| formula | symmetry | system | functional | result |
|---|---|---|---|---|
| HfO2 | Pca21 | polar orthorhombic cell, lattice parameters b < c < a, shear along [001] on (110), other stresses fully relaxed | GGA-PBEsol | shear stress based on instantaneous area at a shear strain γ of 1.4% 1.32 GPa; shear stress based on instantaneous area at a shear strain γ of 3.5% 3.26 GPa; shear stress based on instantaneous area at a shear strain γ of 5.2% 4.79 GPa; shear stress based on instantaneous area at a shear strain γ of 6.1% 5.51 GPa; shear stress based on instantaneous area at a shear strain γ of 7% 6.19 GPa; shear stress based on instantaneous area at a shear strain γ of 8.8% 7.28 GPa |
| Pd2Si | P-62m | Fe2P-type phase, under pure shear stress on (11-20) along [0001] | RPBE | shear stress based on instantaneous area at a shear strain γ of 21% 9.12 GPa |